DFT results

Cs2VCl4F2 (space group C2/m, no. 12) by r²SCAN+U+rVV10 shifted to the HSE06 gap -> direct optical absorption onset E_onset at 1 μm⁻¹ 3.59 eV, calculated absorption onset relative to the band gap 0.50 eV, direct optical absorption onset E_onset at 10 μm⁻¹ 3.89 eV, direct absorption coefficient at 589 nm 0.00 per μm, ideal solar cell efficiency for a 0.5 μm thick absorber with direct absorption only 1.5 %
RbPaCl5 (space group C2/c, no. 15) by r²SCAN+rVV10 shifted to the HSE06 gap -> direct optical absorption onset E_onset at 1 μm⁻¹ 4.53 eV, calculated absorption onset relative to the band gap 1.24 eV, direct optical absorption onset E_onset at 10 μm⁻¹ 6.62 eV, direct absorption coefficient at 589 nm 0.00 per μm, ideal solar cell efficiency for a 0.5 μm thick absorber with direct absorption only 0.3 %
Bi2Mo3O12 (space group C2/c, no. 15) by r²SCAN shifted to the HSE06 gap -> direct optical absorption onset E_onset at 1 μm⁻¹ 3.78 eV, calculated absorption onset relative to the band gap 0.04 eV, direct optical absorption onset E_onset at 10 μm⁻¹ 3.97 eV, direct absorption coefficient at 589 nm 0.00 per μm, ideal solar cell efficiency for a 0.5 μm thick absorber with direct absorption only 0.3 %
SmNbO4 (space group C2/c, no. 15) by r²SCAN shifted to the HSE06 gap (remark: 4f levels left out) -> direct optical absorption onset E_onset at 1 μm⁻¹ 5.37 eV, calculated absorption onset relative to the band gap 0.12 eV, direct optical absorption onset E_onset at 10 μm⁻¹ 5.73 eV, direct absorption coefficient at 589 nm 0.00 per μm, ideal solar cell efficiency for a 0.5 μm thick absorber with direct absorption only 0.0 %
KAc2TaO6 (space group C2/m, no. 12) by r²SCAN shifted to the HSE06 gap -> direct optical absorption onset E_onset at 1 μm⁻¹ 5.56 eV, calculated absorption onset relative to the band gap 0.30 eV, direct optical absorption onset E_onset at 10 μm⁻¹ 6.20 eV, direct absorption coefficient at 589 nm 0.00 per μm, ideal solar cell efficiency for a 0.5 μm thick absorber with direct absorption only 0.0 %
Cs2PaNp3O12 (space group P-1, no. 2) by r²SCAN shifted to the HSE06 gap -> direct optical absorption onset E_onset at 1 μm⁻¹ 3.26 eV, calculated absorption onset relative to the band gap 0.16 eV, direct optical absorption onset E_onset at 10 μm⁻¹ 4.73 eV, direct absorption coefficient at 589 nm 0.00 per μm, ideal solar cell efficiency for a 0.5 μm thick absorber with direct absorption only 2.2 %
LiCdF3 (space group P6322) by r²SCAN shifted to the HSE06 gap -> direct optical absorption onset E_onset at 1 μm⁻¹ 6.81 eV, calculated absorption onset relative to the band gap 0.83 eV, direct optical absorption onset E_onset at 10 μm⁻¹ 7.24 eV, direct absorption coefficient at 589 nm 0.00 per μm, ideal solar cell efficiency for a 0.5 μm thick absorber with direct absorption only 0.0 %
Ba2OAtF (space group C2/m, no. 12) by r²SCAN shifted to the HSE06 gap + SOC -> direct optical absorption onset E_onset at 1 μm⁻¹ 3.75 eV, calculated absorption onset relative to the band gap 0.06 eV, direct optical absorption onset E_onset at 10 μm⁻¹ 4.76 eV, direct absorption coefficient at 589 nm 0.00 per μm, ideal solar cell efficiency for a 0.5 μm thick absorber with direct absorption only 0.4 %
Nd4MnOSe6 (space group P6_3mc, no. 186) by r²SCAN shifted to the HSE06 gap (remark: 4f levels left out) -> direct optical absorption onset E_onset at 1 μm⁻¹ 2.82 eV, calculated absorption onset relative to the band gap 0.06 eV, direct optical absorption onset E_onset at 10 μm⁻¹ 3.44 eV, direct absorption coefficient at 589 nm 0.00 per μm, ideal solar cell efficiency for a 0.5 μm thick absorber with direct absorption only 6.5 %
SrZrN2 (space group I-42d, no. 122) by r²SCAN shifted to the HSE06 gap -> direct optical absorption onset E_onset at 1 μm⁻¹ 3.67 eV, calculated absorption onset relative to the band gap 0.48 eV, direct optical absorption onset E_onset at 10 μm⁻¹ 3.87 eV, direct absorption coefficient at 589 nm 0.00 per μm, ideal solar cell efficiency for a 0.5 μm thick absorber with direct absorption only 0.7 %
Na3Ce2ScS6 (space group C2/m, no. 12) by r²SCAN shifted to the HSE06 gap -> direct optical absorption onset E_onset at 1 μm⁻¹ 2.83 eV, calculated absorption onset relative to the band gap 0.08 eV, direct optical absorption onset E_onset at 10 μm⁻¹ 5.35 eV, direct absorption coefficient at 589 nm 0.00 per μm, ideal solar cell efficiency for a 0.5 μm thick absorber with direct absorption only 5.9 %
Na3Sr2PaSe6 (space group C2/m, no. 12) by r²SCAN+rVV10 shifted to the HSE06 gap -> direct optical absorption onset E_onset at 1 μm⁻¹ 3.14 eV, calculated absorption onset relative to the band gap 0.28 eV, direct optical absorption onset E_onset at 10 μm⁻¹ 3.22 eV, direct absorption coefficient at 589 nm 0.00 per μm, ideal solar cell efficiency for a 0.5 μm thick absorber with direct absorption only 4.4 %
Y2NiB4O10 (space group P2_1/c, no. 14) by r²SCAN+U shifted to the HSE06 gap -> direct optical absorption onset E_onset at 1 μm⁻¹ 5.71 eV, calculated absorption onset relative to the band gap 0.46 eV, direct optical absorption onset E_onset at 10 μm⁻¹ 6.19 eV, direct absorption coefficient at 589 nm 0.00 per μm, ideal solar cell efficiency for a 0.5 μm thick absorber with direct absorption only 0.0 %
CsTlPaCl6 (space group P-31c, no. 163) by r²SCAN+rVV10 shifted to the HSE06 gap -> direct optical absorption onset E_onset at 1 μm⁻¹ 4.34 eV, calculated absorption onset relative to the band gap 1.35 eV, direct optical absorption onset E_onset at 10 μm⁻¹ 6.00 eV, direct absorption coefficient at 589 nm 0.00 per μm, ideal solar cell efficiency for a 0.5 μm thick absorber with direct absorption only 0.3 %
Ba2Br3Cl (space group P-4m2, no. 115) by r²SCAN+rVV10 shifted to the HSE06 gap -> direct optical absorption onset E_onset at 1 μm⁻¹ 6.17 eV, calculated absorption onset relative to the band gap 0.28 eV, direct optical absorption onset E_onset at 10 μm⁻¹ 6.57 eV, direct absorption coefficient at 589 nm 0.00 per μm, ideal solar cell efficiency for a 0.5 μm thick absorber with direct absorption only 0.0 %
TlH3F4 (space group R-3c, no. 167) by r²SCAN shifted to the HSE06 gap -> direct optical absorption onset E_onset at 1 μm⁻¹ 6.77 eV, calculated absorption onset relative to the band gap 0.51 eV, direct optical absorption onset E_onset at 10 μm⁻¹ 6.82 eV, direct absorption coefficient at 589 nm 0.00 per μm, ideal solar cell efficiency for a 0.5 μm thick absorber with direct absorption only 0.0 %
SrCuTeO5 (space group C2/c, no. 15) by r²SCAN shifted to the HSE06 gap -> direct optical absorption onset E_onset at 1 μm⁻¹ 3.26 eV, calculated absorption onset relative to the band gap 0.10 eV, direct optical absorption onset E_onset at 10 μm⁻¹ 3.38 eV, direct absorption coefficient at 589 nm 0.00 per μm, ideal solar cell efficiency for a 0.5 μm thick absorber with direct absorption only 2.4 %
SrAg2PbBr6 (space group R-3, no. 148) by r²SCAN shifted to the HSE06 gap + SOC -> direct optical absorption onset E_onset at 1 μm⁻¹ 3.52 eV, calculated absorption onset relative to the band gap 0.06 eV, direct optical absorption onset E_onset at 10 μm⁻¹ 3.54 eV, direct absorption coefficient at 589 nm 0.00 per μm, ideal solar cell efficiency for a 0.5 μm thick absorber with direct absorption only 1.2 %
CuSeO4 (space group C2221) by r²SCAN shifted to the HSE06 gap -> direct optical absorption onset E_onset at 1 μm⁻¹ 3.92 eV, calculated absorption onset relative to the band gap 0.14 eV, direct optical absorption onset E_onset at 10 μm⁻¹ 4.15 eV, direct absorption coefficient at 589 nm 0.00 per μm, ideal solar cell efficiency for a 0.5 μm thick absorber with direct absorption only 0.1 %
Rb2SnCl2F2 (space group I4/mmm, no. 139) by r²SCAN+rVV10 shifted to the HSE06 gap -> direct optical absorption onset E_onset at 1 μm⁻¹ 3.16 eV, calculated absorption onset relative to the band gap 0.00 eV, direct optical absorption onset E_onset at 10 μm⁻¹ 3.40 eV, direct absorption coefficient at 589 nm 0.00 per μm, ideal solar cell efficiency for a 0.5 μm thick absorber with direct absorption only 3.0 %
FeSn2F6 (space group P-1, no. 2) by r²SCAN+U+rVV10 shifted to the HSE06 gap -> direct optical absorption onset E_onset at 1 μm⁻¹ 4.49 eV, calculated absorption onset relative to the band gap 0.64 eV, direct optical absorption onset E_onset at 10 μm⁻¹ 5.02 eV, direct absorption coefficient at 589 nm 0.00 per μm, ideal solar cell efficiency for a 0.5 μm thick absorber with direct absorption only 0.0 %
C12H12Ag2CoN8 (space group P-42_1c, no. 114) by r²SCAN+rVV10 shifted to the HSE06 gap -> direct optical absorption onset E_onset at 1 μm⁻¹ 4.45 eV, calculated absorption onset relative to the band gap 0.02 eV, direct optical absorption onset E_onset at 10 μm⁻¹ 4.63 eV, direct absorption coefficient at 589 nm 0.00 per μm, ideal solar cell efficiency for a 0.5 μm thick absorber with direct absorption only 0.0 %
NaCrHfO4 (space group Imma, no. 74) by r²SCAN+U shifted to the HSE06 gap -> direct optical absorption onset E_onset at 1 μm⁻¹ 4.87 eV, calculated absorption onset relative to the band gap 0.28 eV, direct optical absorption onset E_onset at 10 μm⁻¹ 5.22 eV, direct absorption coefficient at 589 nm 0.00 per μm, ideal solar cell efficiency for a 0.5 μm thick absorber with direct absorption only 0.0 %
Bi2CuO4 (space group I4cm) by r²SCAN shifted to the HSE06 gap -> direct optical absorption onset E_onset at 1 μm⁻¹ 3.35 eV, calculated absorption onset relative to the band gap 0.08 eV, direct optical absorption onset E_onset at 10 μm⁻¹ 3.35 eV, direct absorption coefficient at 589 nm 0.00 per μm, ideal solar cell efficiency for a 0.5 μm thick absorber with direct absorption only 1.9 %